| Crystal | Symmetry | System | Method | Result |
|---|---|---|---|---|
| BiInLa₄N | Cmcm | - | r2SCAN+rVV10 | field gradient Vzz (In) -4.54 ×10²¹ V/m²; field gradient's asymmetry (In) 0.17; quadrupole coupling size (In) 84.8 MHz; highest NQR line (In) 14.1 MHz; field gradient Vzz (Bi) 11.3 ×10²¹ V/m²; field gradient's asymmetry (Bi) 0.56 |
| NbOBr2 | C2 | - | r2SCAN+rVV10 | elastic constant (C11) 28.5 GPa; elastic constant (C12) 8.6 GPa; elastic constant (C13) 18.1 GPa; elastic constant (C22) 165 GPa; elastic constant (C23) 11.3 GPa; elastic constant (C33) 104 GPa |
| Br₂Cs₃I₅In₂ | I4/mmm | - | r2SCAN+rVV10 | states at the Fermi level per eV per atom of its element (In 5s) 0.38; states at the Fermi level per eV per atom of its element (In 5p) 0.094; states at the Fermi level per eV per atom of its element (I 5p) 0.12; states at the Fermi level per eV per atom of its element (Br 4p) 0.070 |
| LaPt₂Zn | R3̄m | - | DFT (r2SCAN) | volume 20.7 Å³ per atom |
| AlAu₆Cu₂ | Fmmm | - | DFT (r2SCAN) | states at the Fermi level per eV per atom of its element (Cu 3d) 0.12; states at the Fermi level per eV per atom of its element (Au 5d) 0.088; states at the Fermi level per eV per atom of its element (Al 3p) 0.46 |
| SrRhPdAl5 | Imm2 | - | DFT (r2SCAN) | width of hyperbolic range 0.00 eV; mean interband ε2 from 800 to 2500 nm 38 |
| Ga2(SeO4)3 | R-3 | - | r2SCAN+SOC | valence spin splitting 0.00 meV; valence spin splitting coefficient α 0.00 eV Å; conduction spin splitting 0.00 meV; conduction spin splitting coefficient α 0.00 eV Å |
| Ag₃SnSr₂ | Cm | 119Sn nuclear gamma resonance (NGR) spectrum | DFT (r2SCAN) | isomer shift against CaSnO3 or SnO2 (Sn) 1.91 mm/s; quadrupole splitting (Sn) -0.57 mm/s; field gradient Vzz (Sn) 6.81 ×10²¹ V/m²; field gradient's asymmetry (Sn) 0.13 |
| CaGa₂La₃ | Pmc2₁ | - | DFT (r2SCAN) | calculated band gap 0.00 eV |
| Ca2FeMoO6 | C2/m | - | hybrid DFT (HSE06) | calculated least direct gap 1.16 eV |
| GdCrSO6 | P-31c | - | r2SCAN+U | field gradient Vzz (Gd) -14.7 ×10²¹ V/m²; field gradient's asymmetry (Gd) 0.00; quadrupole coupling size (Gd) 451 MHz; highest NQR line (Gd) 225 MHz; field gradient Vzz (Cr) 2.43 ×10²¹ V/m²; field gradient's asymmetry (Cr) 0.00 |
| Cu₃PdPt₁₂ | P4/mmm | - | DFT (r2SCAN) | colour CIELAB (L*) 89; colour CIELAB (a*) 0.00; colour CIELAB (b*) 4; colour CIELAB (C*) 4 |
| MoOCl3 | P21/c | - | r2SCAN+U+rVV10 | gap slope with pressure -17.2 meV/GPa; calculated gap slope with log volume 0.24 eV; calculated least direct gap slope with log volume 0.24 eV; log moment slope with log volume 0.04; hydrostatic bulk modulus 14.1 GPa |
| Ba2Rh3PdSb4 | P-4m2 | - | DFT (r2SCAN) | mean Bader charge (Ba) 1.27 e; mean Bader charge (Rh) -0.71 e; mean Bader charge (Pd) -0.51 e; mean Bader charge (Sb) 0.02 e |
| Ca₃CeP₆Th₂ | C2/m | - | hybrid DFT (HSE06) | calculated least direct gap 1.26 eV; calculated band gap with spin-orbit coupling 0.91 eV; calculated least direct gap with spin-orbit coupling 1.24 eV |
| Zr5CoBi3 | P63/mcm | - | DFT (r2SCAN) | elastic constant (C11) 187 GPa; elastic constant (C12) 73.8 GPa; elastic constant (C13) 56.5 GPa; elastic constant (C33) 207 GPa; elastic constant (C44) 52.8 GPa |